Calculations on SrPd$_2$Cd$_9$ intermetallic (space group I4$_1$/amd) with DFT-r2SCAN yield a net magnetic moment of 0.00 μB/atom. Calculations on Ga$_2$CuAsS$_2$ (space group I-4m2) with DFT-r2SCAN yield a net magnetic moment of 0.00 μB/atom. Calculations on nevskite (bismuth monoselenide) with DFT (LDA) yield a net magnetic moment of 0.00 μB/atom. With DFT-r2SCAN, we obtain for Ni$_7$PdSi$_8$ (nickel palladium silicide) (space group P-1) a net magnetic moment of 0.00 μB/atom. Calculations on arsenopyrite-type RuSbTe (space group P2$_1$/c) with DFT-r2SCAN yield a net magnetic moment of 0.00 μB/atom. With DFT-r2SCAN, we obtain for Y$_2$Zr$_2$N$_3$ (yttrium zirconium nitride) (space group R-3m) (remark: the magnetic order is undecided) a net magnetic moment of 0.14 μB/atom. Calculations on Rb$_2$BaCr$_2$O$_8$ (rubidium barium chromium oxide) (space group R-3m) with r2SCAN+U yield a net magnetic moment of 0.00 μB/atom. With DFT-r2SCAN, we obtain for Hf$_2$Mo$_2$C$_3$ (hafnium molybdenum carbide) (space group C2/m) a net magnetic moment of 0.00 μB/atom. Calculations on MgVB$_4$ (magnesium vanadium boride) (space group P6/mmm) with DFT-r2SCAN yield a net magnetic moment of 0.00 μB/atom. Calculations on Pr$_3$GaSe$_2$ (praseodymium gallium selenide) (space group Immm) with DFT-r2SCAN (remark: 4f moments left out) yield a net magnetic moment of 0.00 μB/atom. Calculations on CuZn$_3$Te$_4$ (copper zinc telluride) (space group P-43m) with r2SCAN+rVV10 yield a net magnetic moment of 0.00 μB/atom. Calculations on CeHg$_2$Bi intermetallic (space group P4/mmm) with DFT-r2SCAN (remark: the magnetic order is undecided) yield a net magnetic moment of 0.00 μB/atom. With DFT-r2SCAN, we obtain for Mn$_2$Pt$_5$Zn intermetallic (space group Pbam) a net magnetic moment of 1.11 μB/atom. Calculations on YPdAg intermetallic (space group Pnma) with r2SCAN+rVV10 yield a net magnetic moment of 0.00 μB/atom. With DFT-r2SCAN, we obtain for Mg2CdWO6 (space group R3, no. 146) a net magnetic moment of 0.00 μB/atom. With r2SCAN+rVV10, we obtain for lead diselenide (space group R-3m) a net magnetic moment of 0.00 μB/atom. Calculations on Ba$_3$Lu$_2$O$_6$ (barium lutetium oxide) (space group Cmce) with DFT-r2SCAN yield a net magnetic moment of 0.00 μB/atom. Calculations on Ga$_2$Mg$_2$Te$_2$Se$_3$ (space group P-3m1) with rev-vdW-DF2 yield a net magnetic moment of 0.00 μB/atom. Calculations on BaIn$_2$P$_2$ (barium indium phosphide) (space group P2$_1$/m) with r2SCAN+rVV10 yield a net magnetic moment of 0.00 μB/atom. Calculations on La$_2$Fe$_2$Co$_{15}$ intermetallic (space group R-3m) with DFT-r2SCAN yield a net magnetic moment of 1.61 μB/atom. Calculations on Al12Si (space group Im-3) with DFT-r2SCAN yield a net magnetic moment of 0.00 μB/atom. Calculations on η-Zn$_3$Zr$_3$O with DFT-PBEsol yield a net magnetic moment of 0.00 μB/atom. With DFT-PBEsol, we obtain for YMg$_2$In$_3$ intermetallic (space group Pmmm) a net magnetic moment of 0.00 μB/atom. With DFT-PBEsol, we obtain for Sc$_2$ZrN$_3$ (scandium zirconium nitride) (space group Immm) a net magnetic moment of 0.00 μB/atom. With DFT-HSE06, we obtain for Li$_3$MoN$_3$ (lithium molybdenum nitride) (space group Cmc2$_1$) a net magnetic moment of 0.00 μB/atom. Calculations on inverse perovskite SnYb$_3$O with DFT-r2SCAN yield a net magnetic moment of 0.00 μB/atom. Calculations on Sc2MnH6 (space group Fm-3m) with DFT-r2SCAN yield a net magnetic moment of 0.07 μB/atom. With r2SCAN+rVV10, we obtain for ordered Ba$_{0.5}$Ca$_{0.5}$TiO$_3$ (space group I4mm) a net magnetic moment of 0.00 μB/atom. Calculations on Sr$_3$Nb$_2$O$_8$ (strontium niobium oxide) (space group R-3m) with r2SCAN+rVV10 yield a net magnetic moment of 0.00 μB/atom. Calculations on ordered Mg$_{0.2}$Cd$_{0.8}$Te (space group I-4m2) with r2SCAN+rVV10 yield a net magnetic moment of 0.00 μB/atom. Calculations on CaZn2 (space group Imma) with DFT-r2SCAN yield a net magnetic moment of 0.00 μB/atom. Calculations on ZnTaO$_3$ (zinc tantalum oxide) (space group P-1) with HSEsol yield a net magnetic moment of 0.00 μB/atom.